Computed values

DFT-HSE06 gives the Rh 3d5/2 core level of SrCa2Rh (space group Cmcm) an electron binding energy with the Fermi level taken as zero of 304.19 eV. DFT-r2SCAN predicts that the Pd 3d core level of Ca2Pd3AuIn2 (space group P3m1) (reference: palladium, in space group 225) has an electron binding energy with the Fermi level taken as zero of 336.11 eV, a core-electron binding energy shift (ΔCEBE) of 1.03 eV, an initial-state term of the binding energy shift ΔE_B of 0.25 eV and a screening correction to the initial-state core-level shift of 0.78 eV. DFT-HSE06 predicts that the In 3d5/2 level in SrIn3 (space group P63/mmc, no. 194) has an electron binding energy with the Fermi level taken as zero of 441.13 eV. DFT-r2SCAN gives the Zr 3d core level of ZrSi2 (space group Cmcm) (reference: zirconium, in space group 194) an electron binding energy with the Fermi level taken as zero of 179.09 eV, a core-electron binding energy shift (ΔCEBE) of 0.29 eV, an initial-state term of the binding energy shift ΔE_B of 0.06 eV and a screening correction to the initial-state core-level shift of 0.23 eV. DFT-r2SCAN gives the Ni 2p core level of WNi4 (space group I4/m) (reference: NiAl, in space group 221) an electron binding energy with the Fermi level taken as zero of 852.39 eV, a core-electron binding energy shift (ΔCEBE) of -0.41 eV, an initial-state term of the binding energy shift ΔE_B of -0.09 eV and a screening correction to the initial-state core-level shift of -0.31 eV. DFT-r2SCAN gives the Si 2p level in beta1-trinickel silicide (reference: silicon, in space group 227) an electron binding energy with the Fermi level taken as zero of 99.65 eV, a core-electron binding energy shift (ΔCEBE) of 0.86 eV, an initial-state term of the binding energy shift ΔE_B of 0.98 eV and a screening correction to the initial-state core-level shift of -0.12 eV. DFT-r2SCAN predicts that the Sn 3d level in epsilon-AuSn2 (reference: white tin, in space group 141) has an electron binding energy with the Fermi level taken as zero of 484.98 eV, a core-electron binding energy shift (ΔCEBE) of 0.08 eV, an initial-state term of the binding energy shift ΔE_B of 0.00 eV and a screening correction to the initial-state core-level shift of 0.09 eV. DFT-r2SCAN gives the Co 2p core level of CoAs (space group Pnma) (reference: CoTe2, in space group 164) an electron binding energy with the Fermi level taken as zero of 778.30 eV, a core-electron binding energy shift (ΔCEBE) of 0.24 eV, an initial-state term of the binding energy shift ΔE_B of 0.42 eV and a screening correction to the initial-state core-level shift of -0.18 eV.